NixRh1−xAl (x = 0.233) in #221, random alloy
functional: r2SCAN meta-GGA
mean nearest-neighbour Ni–Al distance: 2.53 Å
mean nearest-neighbour Rh–Al distance: 2.57 Å

Ge0.119Ti0.881O2 in P42/mnm, random alloy
functional: r2SCAN meta-GGA
E_mix: 8.4 meV atom⁻¹
regular-solution coefficient of the mixing energy: 0.240 eV per shared site
density ρ: 4.45 g/cm^3
unit-cell volume increase over the Vegard value: 0.3 %

LiZnI3 in #2
functional: r2SCAN+rVV10
E_exf: 9.8 meV/Å^2
energy per atom required to isolate a layer from the bulk: 49 meV atom⁻¹
exfoliation energy E_exf referenced to a more stable stacking sequence: 10.9 meV/Å^2

CaCu2Ge2 in #139, (103) slab, terminated by Cu over Ge
functional: r2SCAN meta-GGA
γ_surf: 0.94 J m-2

CaSc2O4 in #63, point defect v_{O}, site 4c at 0 0.45 0.25
functional: r2SCAN with HSE06 band edges
remark: further charges may be stable
no-phonon line energy for hole trapping by the defect in charge state +1: 2.98 eV
Franck–Condon shift for hole capture at charge +1: 0.89 eV
avg. phonon energy (h⁺ capture at q = +1): 56 meV
lower-bound estimate of the Huang–Rhys parameter S for hole trapping in charge state +1: 15.9
classical barrier for nonradiative hole capture in charge state +1: 1.23 eV
emission maximum assuming radiative hole capture by a center of charge +1: 2.09 eV

cubic BaTiO3, (110) slab, terminated by a half-occupied layer of O over BaTiO
functional: r2SCAN meta-GGA
γ_surf: 1.11 J m-2

TiMoCu in P4/nmm, (100) surface, ending in half a plane of TiMoCu over TiMoCu
functional: r2SCAN meta-GGA
tensile surface stress τ averaged over in-plane directions: 2.4 N/m

Sc2In4O9 in #165, point defect Sc_{i}
functional: r2SCAN with HSE06 band edges
remark: further charges may be stable
no-phonon line energy for hole trapping by the defect in charge state +2: 3.24 eV
Franck–Condon shift for hole capture at charge +2: 0.81 eV
avg. phonon energy (h⁺ capture at q = +2): 66 meV
lower-bound estimate of the Huang–Rhys parameter S for hole trapping in charge state +2: 12.3
classical barrier for nonradiative hole capture in charge state +2: 1.83 eV
emission maximum assuming radiative hole capture by a center of charge +2: 2.43 eV

MgGa2F6 in #15, (31-1) slab, terminated by F over 2 F, from the bulk band edges
functional: HSE06 hybrid DFT
E_vac − E_CBM: 3.12 eV

hexagonal La2O3, O vacancy hopping, ion charge: -2, path: the easiest
functional: r2SCAN on a learned potential's paths
diffusion barrier: 0.53 eV

monoclinic HfO2 in P21/c, N on O's site next to interstitial F
functional: HSE06 hybrid DFT
remark: N_O–F_i can rearrange into a lower defect; F_i can rearrange into a lower defect
pairing energy ((N_{O}–F_{i})^{-2} from N_{O}^{-1} + F_{i}^{-1}, isolated defects minus complex): -0.12 eV

BaZn2 in #15, (20-1) slab, terminated by Zn over Ba
functional: r2SCAN meta-GGA
γ_surf: 0.64 J m-2